Calculated properties

a regular near-interface Si-N bond for nitrided SiO2 on polar-face 4H-SiC (0.3 Å into the amorphous SiO2 from interface 1, the Si face, (0001), of 4H-SiC against nitrided SiO2, total charge 0, reaction: Si-N + HF → Si-F + H-N) was studied in r2SCAN (remark: one path at one site in one model; an end point may not be fully relaxed; the path dips below its start; not checked against measurements), where its initial-state energy relative to the isolated neutral site and gas-phase HF equals 0.46 eV.